Calculated properties

CuNiLi₅Si₂ (P3m1) / DFT-r2SCAN / magnetic moment per atom: 0.00 μ_B/atom
Sr8H8I5Br3 (Pm) / DFT-HSE06 / computed smallest direct gap: 4.26 eV
KSbP₂O₈ (R3̄), gap: G0W0 / the Bethe-Salpeter equation (on r2SCAN's bands) / lowest singlet exciton binding energy from the Bethe–Salpeter equation: 1.430 eV / splitting between the lowest singlet and the lowest bright exciton: 225 meV / E(first non-dark singlet) − E(S_1): 225 meV / total oscillator strength per unit volume of the lowest-energy bright exciton: 0.11 per nm³ / oscillator strength f of the lowest-energy bright exciton, maximized over light polarization: 0.2 per nm³ / exciton singlet–triplet splitting: 235.3 meV
MgF2 (I4/m) / r2SCAN+rVV10 / formation enthalpy: -3.79 eV per atom [lab value: MgF2 (sellaite, P42/mnm): formation enthalpy = -1102 kJ/mol (298.15 K)]
HfCuNaSe₃ (Cmcm) / DD-r2SCANH with spin-orbit coupling / energy by which the lowest direct gap exceeds the band gap with the DD-r2SCANH functional: 0.04 eV
Sc₂GeI₂ (R3̄m) / strained cells' stresses (r2SCAN+rVV10) / longitudinal elastic constant supplied to AMSET: 56 GPa
LaRaTlBr₆ (P6̄) / r2SCAN+rVV10 / magnetic moment per atom: 0.00 μ_B/atom
Ba₂SrNbO₆H (P1) / at 0 K, r2SCAN / largest linear electro-optic coefficient at constant strain: 6.88 pm/V / clamped n³r along the optimal direction: 51.9 pm/V / maximum clamped n³r/ε (ε along the applied field): 2.34 pm/V
SiN₂H₄ (Cmc2₁) / DFT-HSE06 / computed band-gap energy: 2.06 eV
OsNiCaSi₂ (I4̄m2) / r2SCAN+rVV10 / computed band-gap energy: 0.00 eV
Li3Au2Tl (P4/mmm) / DFT-r2SCAN / magnetic moment per atom: 0.00 μ_B/atom
Nb₃CAs₂ (P6₃/mmc) / r2SCAN+rVV10 / computed band-gap energy: 0.00 eV